Calculated properties

At the r2SCAN+U level, Co2La2O7 (I-4, #82) shows a 2p-projected electron count per O site in the occupied bands of 4.8 and a DOS-weighted average of E − E_VBM over occupied O 2p states of -2.15 eV. At the r2SCAN+rVV10 level, GdSbO2Br2 (P4mm, #99) shows a 5d-projected electron count per Gd site in the occupied bands of 1.3, a DOS-weighted average of E − E_VBM over occupied Gd 5d states of -3.74 eV, a 4f-projected electron count per Gd site in the occupied bands of 7.1, a DOS-weighted average of E − E_VBM over occupied Gd 4f states of -4.06 eV, a 5s-projected electron count per Sb site in the occupied bands of 1.8 and a DOS-weighted average of E − E_VBM over occupied Sb 5s states of -6.64 eV. According to r2SCAN meta-GGA, MoLaB4 (Pbam, #55) has a 2p-projected electron count per B site in the occupied bands of 2.4 and a DOS-weighted average of E − E_VBM over occupied B 2p states of -3.73 eV. At the r2SCAN meta-GGA level, RbSi2O4(OH) (Pna21) shows a 2p-projected electron count per O site in the occupied bands of 5.2 and a DOS-weighted average of E − E_VBM over occupied O 2p states of -2.63 eV. At the r2SCAN+rVV10 level, C6H9ClN2O6S (P2_1, #4) shows a 2p-projected electron count per N site in the occupied bands of 4.1, a DOS-weighted average of E − E_VBM over occupied N 2p states of -5.96 eV, a 3p-projected electron count per S site in the occupied bands of 1.6, a DOS-weighted average of E − E_VBM over occupied S 3p states of -6.79 eV, a 3p-projected electron count per Cl site in the occupied bands of 1.4 and a DOS-weighted average of E − E_VBM over occupied Cl 3p states of -7.45 eV. According to r2SCAN+rVV10, Zr5As2Te4 (R-3m, #166) has a 4d-projected electron count per Zr site in the occupied bands of 3.2, a zirconium 4d band centre (filled states only, Fermi level at zero) of -2.82 eV, a 4s-projected electron count per As site in the occupied bands of 1.5, an arsenic 4s band centre (filled states only, Fermi level at zero) of -12.00 eV, a 4p-projected electron count per As site in the occupied bands of 3.7 and an arsenic 4p band centre (filled states only, Fermi level at zero) of -4.11 eV. At the r2SCAN meta-GGA level, Sc12AgAl3 (P4/mmm) shows a 3d-projected electron count per Sc site in the occupied bands of 1.9, a scandium 3d band centre (filled states only, Fermi level at zero) of -1.03 eV, a 4d-projected electron count per Ag site in the occupied bands of 9.7, a silver 4d band centre (filled states only, Fermi level at zero) of -4.84 eV, a 3p-projected electron count per Al site in the occupied bands of 2.8 and an aluminum 3p band centre (filled states only, Fermi level at zero) of -1.80 eV. At the r2SCAN meta-GGA level, ThH2S3O12 (P-1, #2) shows a 3p-projected electron count per S site in the occupied bands of 1.2, a DOS-weighted average of E − E_VBM over occupied S 3p states of -6.34 eV, a 2p-projected electron count per O site in the occupied bands of 4.8 and a DOS-weighted average of E − E_VBM over occupied O 2p states of -3.04 eV. At the r2SCAN meta-GGA level, YHfRh2 (P4/mmm) shows a 4d-projected electron count per Y site in the occupied bands of 2.0, an yttrium 4d band centre (filled states only, Fermi level at zero) of -2.64 eV, a 5d-projected electron count per Hf site in the occupied bands of 2.8, a hafnium 5d band centre (filled states only, Fermi level at zero) of -3.32 eV, a 4d-projected electron count per Rh site in the occupied bands of 8.4 and a rhodium 4d band centre (filled states only, Fermi level at zero) of -3.02 eV. At the r2SCAN meta-GGA level, Ga4Au2Sr3 (C2/m, #12) shows a 5d-projected electron count per Au site in the occupied bands of 9.7, a gold 5d band centre (filled states only, Fermi level at zero) of -4.80 eV, a 4s-projected electron count per Ga site in the occupied bands of 1.4, a gallium 4s band centre (filled states only, Fermi level at zero) of -6.27 eV, a 4p-projected electron count per Ga site in the occupied bands of 2.6 and a gallium 4p band centre (filled states only, Fermi level at zero) of -2.16 eV. According to r2SCAN meta-GGA, AuTi4C2S (P-6m2, #187) has a 3d-projected electron count per Ti site in the occupied bands of 2.8, a titanium 3d band centre (filled states only, Fermi level at zero) of -2.74 eV, a 5d-projected electron count per Au site in the occupied bands of 9.6, a gold 5d band centre (filled states only, Fermi level at zero) of -4.72 eV, a 2p-projected electron count per C site in the occupied bands of 3.4 and a carbon 2p band centre (filled states only, Fermi level at zero) of -3.52 eV. At the r2SCAN+rVV10 level, Cd4Te2SeS (I-42m) shows a 4p-projected electron count per Se site in the occupied bands of 5.2, a DOS-weighted average of E − E_VBM over occupied Se 4p states of -2.21 eV, a 3p-projected electron count per S site in the occupied bands of 5.2 and a DOS-weighted average of E − E_VBM over occupied S 3p states of -2.61 eV.